Calculated properties

Crystal; Symmetry; Case; Method; Remark; Result; lab value
Mg6CdZnO8; P4/mmm; -2% uniaxial strain along [001]; DFT (PBEsol); -; calculated direct gap E_g,dir 3.215 eV; -
β-Si3N4; -; [0001], [11-20] shear strain component = +2.25%; DFT (PBE); -; "E(ε) − E(0) 1.678 meV/atom; shear stress 2.249 GPa"; -
VBrCl; Cm; at a pressure of 1.5 GPa; PBE0; -; calculated band gap 4.72 eV; -
ordered Ta0.5Nb0.5C; R-3m; under biaxial strain of +1.5% in the (0001) plane; DFT (PBE); without LO-TO splitting; top zone-centre optical mode 646 1/cm; -
Mn2K2O3; P21/c; -; r2SCAN meta-GGA; -; maximum local spin moment 4.360 μ_B; -
ordered Cd0.75Hg0.25S0.5Se0.5; Pm; -; DFT (PBE); -; heat of formation -0.50 eV per atom; -
Co3Na3GeO8; P2/m; -; DFT (PBEsol); -; heat of formation -1.52 eV per atom; -
Fe2CoPtNi8; Amm2; -3.6% uniaxial strain along [001], other dimensions held; DFT (PBEsol); -; calculated band gap 0.00 eV; -
CrInSr2O5; Ima2; -; r2SCAN meta-GGA; -; total magnetic moment per atom 0.00 μB/atom; -
InScYN3; I4mm; -; DFT (PBEsol); -; θ_D from elastic constants 589.1 K; -
NaPdCdGa2; P4/nmm; on the lattice of SrPdCdGa2; DFT (PBEsol); doubtful: the k-mesh, or the interpolation on it, may be too coarse; electronic density of states near the Fermi level (within about 0.2 eV) 0.407 states/eV per atom; -
HfCrFe2; P4/mmm; -3.6% uniaxial strain along [001]; PET-MAD-S 1.6 (machine-learned potential); -; lowest zone-center optical phonon frequency (negative if imaginary) 93.30 1/cm; -
hexagonal AlYO3; -; -; DFT-LDA; doubtful: it includes the strain energy of another functional's geometry; structural energy difference relative to the I4/mcm form 79.05 meV/atom; -
Ni5CoFe2; Pmmm; -; DFT (PBEsol); -; compression modulus 226 GPa; -
SnO2; Fd-3m; -; DFT-LDA; -; "lowest zone-center optical phonon frequency (negative if imaginary) -119.7 1/cm; direction-averaged optical dielectric constant 2.647"; SnO2 (rutile, P42/mnm): electronic permittivity 4
corundum-type In2O3; R-3c; at 2 GPa; DFT (PBEsol); -; "a-axis lattice constant 5.503 Å; c 14.46 Å; theoretical density 7.296 g/cc; average nearest-neighbor distance ⟨d_NN⟩ 2.124 Å; mean distance between the indium site and the 6 closest atoms 2.188 Å"; In2O3 (corundum type, R-3c) at ambient pressure: a = 5.49, c = 14.52 Å, density 7.31 g/cm³ (calculated from cell)